Calculated properties

1. monoclinic K2HgTe2 (C2/m), (010) slab, 14.1 Å thick: DFT-LDA electron affinity (EA) 3.4 eV
2. tetragonal Hf2Ti4In2C (I4/mmm): PET-OMAD-S (machine-learned potential) (remark: doubtful: it relaxed to a cell whose proportions differ from the given one's by over 8%) elastic tensor component C44 58.66 GPa, VRH Poisson's ratio 0.311, isotropic aggregate VP 4.705 km/s, transverse acoustic velocity vT in polycrystalline form 2.464 km/s, elastic-constant Debye temperature TD 318.3 K